Simulation summary

LAK on r²SCAN geometries run on amorphous-phase InGaZnO4, O atom (bonded to 4 In at 2.10 to 2.39 Å), undefected host, quenched structure no. 2 (remark: such values missed their lab check; a learned potential made the glass) finished: NQCC C_Q for ¹⁷O = -2.25 MHz